Calculated properties

crystal & space group & functional & refractive index extrapolated to infinite wavelength & ε$_∞$ & refractive index at 589 nm & static electronic birefringence & birefringence at 589 nm & Abbe no. \\
\hline
Li$_5$CuS$_3$ & No. 15 & r2SCAN shifted to the HSE06 gap & 2.09 & 4.37 & 2.17 & 0.039 & 0.061 & 19 \\
TiP$_3$O$_9$ & No. 9 & r2SCAN+U shifted to the HSE06 gap & 1.63 & 2.66 & 1.65 & 0.021 & 0.023 & 50 \\